Simulation summary

intermetallic TiAgCu (I4mm), in the ZrAgCu lattice by PBEsol (remark: without LO-TO splitting) → ω_max(Γ) 199 cm⁻¹
intermetallic RuIr7 (Fm-3m) by PET-OMAD-S (machine-learned potential) (remark: without LO-TO splitting) → ω_max(Γ) 205 cm⁻¹
Zn8S6SeTe (R3m) by r²SCAN → theoretical E_g (direct) 0.644 eV
HfGe2Si3N8 (R-3m) by PET-OMat-S+D3(BJ) (machine-learned potential) → lowest q = 0 optical phonon frequency ν_opt (minus sign if imaginary) 100.5 cm⁻¹, mean κ_lat (T = 300 K) 10.64 W/(m·K), κ_L perpendicular to c at 300 K 8.030 W/(m·K), phonon thermal conductivity along the c-axis at 300 K 15.86 W/(m·K), isotropic average of the lattice thermal conductivity tensor at 300 K in the absence of isotopic disorder 10.86 W/(m·K)